Simulation summary

Calculations on zuktamrurite (iron diphosphide) with GW (G₀W₀@PBE) yield a calculated minimum direct energy gap of 0.957 eV.
With DFT-PBEsol, we obtain for tetragonal ordered Sn0.1Si0.4Ge0.5 (I-4m2, #119) ((001)-plane biaxial strain: -3.6%) an atomic volume of 22 Å³/atom.
With DFT-PBEsol, we obtain for Co2GeSi (P21) (+1.5% uniaxial strain along [100], other dimensions held) an E(ε) − E(0) of 2.512 meV per atom and a uniaxial normal stress (compression negative) of 4.736 GPa.
With SevenNet-l3i5 (machine-learned potential), we obtain for hexagonal ordered MnS0.5Se0.5 (P-6m2, #187) (remark: doubtful: it relaxed to a cell whose proportions differ from the given one's by over 8%; without LO-TO splitting) a maximum zone-center phonon frequency (no LO-TO splitting) of 246 cm^-1.
Calculations on hexagonal Al9Co2K (P6/mmm, #191) with MACE-MPA-0 (machine-learned potential) yield a C44 of 56.88 GPa, a Poisson's ratio ν_H in the Hill approximation of 0.242, a polycrystalline P-wave velocity of 6.500 km s⁻¹, a polycrystalline shear wave velocity of 3.793 km s⁻¹ and a Θ_D (elastic) of 478.8 K.
Calculations on Mo2SSe3 (P3m1) with PET-OMat-S (machine-learned potential) (remark: doubtful: it includes the strain energy of another functional's geometry) yield an enthalpy of formation of -0.7 eV/atom.
With GFN1-xTB (tight binding), we obtain for InGaAlP3 (Imm2) (+3% biaxial strain in the (001) plane) an atomic volume of 24 Å³/atom.
With DFT (LDA), we obtain for cubic ordered CuI0.25Cl0.75 (P-43m, #215) ((111)-plane biaxial strain: -3%) an atomic volume of 19 Å³/atom.
Calculations on orthorhombic AgAlCu2 (Imm2, #44) with EAM (force field) yield an atomic volume of 15 Å³/atom.
Calculations on hexagonal ordered Hf0.5Zr0.5 (P-6m2, #187) ((0001)-plane biaxial strain: +2%) with DFT-PBE yield a lowest ω_opt(Γ) (< 0 if imaginary) of 83.11 cm^-1.
With DFT (LDA), we obtain for rhombohedral ordered Sc0.8In0.2N (R-3m, #166) (+1% uniaxial strain parallel to [11-20]) a length of lattice vector c of 38.44 angstrom, a mass density of 5.380 g/cc, a mean nearest-neighbor separation of 2.221 angstrom, a shortest center-to-vertex distance in the Sc coordination polyhedron of 2.202 angstrom, a longest Sc bond length in the first coordination shell of 2.246 angstrom and an average transverse strain of -0.208 %.
With DFT-PBEsol, we obtain for rock-salt PbSe (Fm-3m) (remark: without LO-TO splitting) a maximum zone-center phonon frequency (no LO-TO splitting) of 44 cm^-1. Experimentally, it has a zone-centre TO phonon of 5.4 meV (far-infrared reflection).
With GLLB-SC, we obtain for alpha-quartz SiO2 (P3221) a calculated band-gap energy of 9.8 eV. When it is measured, the band gap is 9.0 eV (quartz, approximate).
With MACE-MPA-0+D3(BJ) (machine-learned potential), we obtain for rhombohedral indium gallium zinc oxide (R3m, #160) an enthalpy of formation of -1.9 eV/atom.
Calculations on trigonal As2Ge2Te5 (P-3m1, #164) ((0001)-plane biaxial strain: +0.8%) with rev-vdW-DF2 (remark: doubtful: the gap is so narrow that the bands may be inverted) yield an electron effective mass of 0.06 m_0.
With rev-vdW-DF2, we obtain for trigonal BrGeI (P3m1, #156) a mass density of 4.776 g/cc, a mean nearest-neighbor separation of 2.903 angstrom, a lattice parameter along the a axis of 4.135 angstrom, a length of lattice vector c of 6.561 angstrom and an average Ge-site bond length (6 nearest neighbors) of 2.926 angstrom.
Calculations on monoclinic CdCu3O4 (Cm, #8) with DFT-PBEsol yield a mass density of 6.324 g/cc, a mean nearest-neighbor separation of 1.942 angstrom, a lattice parameter along the a axis of 10.93 angstrom, a length of lattice vector b of 6.242 angstrom, a length of lattice vector c of 7.762 angstrom and a lattice angle β of the conventional cell of 133.3 degrees.
With rev-vdW-DF2, we obtain for trigonal ordered MoSe0.5Te1.5 (P3m1, #156) a Hill-averaged shear modulus G_H of 28.19 GPa, a VRH-averaged elastic modulus E of 68.95 GPa, a C11 of 132.0 GPa, a C12 of 34.85 GPa and a C13 of 12.19 GPa.
Calculations on orthorhombic ordered Ta0.25Nb0.75C (Pmmm, #47) with MACE-MPA-0 (machine-learned potential) yield a Hill-averaged shear modulus G_H of 188.0 GPa, a VRH-averaged elastic modulus E of 477.3 GPa, a Poisson's ratio ν_H in the Hill approximation of 0.270, a polycrystalline P-wave velocity of 8.019 km s⁻¹, a polycrystalline shear wave velocity of 4.504 km s⁻¹ and a Θ_D (elastic) of 663.5 K.
With PBE0+D3(BJ), we obtain for monoclinic titanium orthosilicate (P21/c, #14) a calculated band-gap energy of 3.9 eV.
With DFT-PBEsol, we obtain for Zr3SiO4 (Imm2) a calculated band-gap energy of 0.0 eV.
With DFT-r2SCAN, we obtain for monoclinic ordered InP0.75As0.25 (Cm, #8) ((001)-plane biaxial strain: +1.5%) a lattice parameter along the a axis of 15.84 angstrom, a length of lattice vector b of 4.268 angstrom, a length of lattice vector c of 7.239 angstrom, a mass density of 4.848 g/cc, a mean nearest-neighbor separation of 2.576 angstrom and a shortest center-to-vertex distance in the In coordination polyhedron of 2.563 angstrom.
With HSE06@PBE, we obtain for theta-aluminum(III) oxide (C2/m, #12) a calculated band-gap energy of 6.3 eV. In the lab, it shows a band gap of 7.4 eV (θ).
With DFT-PBE, we obtain for orthorhombic AlGa2InSb4 (Pmm2, #25) (+3% uniaxial strain parallel to [010]) an atomic volume of 32 Å³/atom.